An O atom (bonded to 2 In and 1 Zn; 2.87 Å from the defect) at an O vacancy holding one H (charge +1; as H on metal; the missing O was bonded to 2 In and 1 Zn; nearest metals In at 2.1 Å, In at 2.1 Å, Zn at 2.7 Å, Zn at 3.6 Å and Zn at 3.6 Å) in reduced-density amorphous InGaZnO4 (ρ = 5.53 g cm⁻³) was studied in LAK on r²SCAN geometries (remark: such values missed their lab check; a learned potential made the glass), where its electric quadrupole coupling constant C_Q of the O-17 nucleus equals 3.79 MHz.